DFT results

## a (10-13) grain boundary in Ru, second form, with S in hole 1
PET-MAD (a learned potential) results
E$_{seg}$ per defect: 0.182 eV
grain-boundary energy γ$_{GB}$: 1.05 J m-2
GB excess volume: 0.652 Å

## Σ17(530) grain boundary in Cu with S for its roomy atom and its tight atom taken out
PET-MAD (a learned potential) results
E$_{seg}$ per defect: -0.741 eV
GB excess volume: 0.684 Å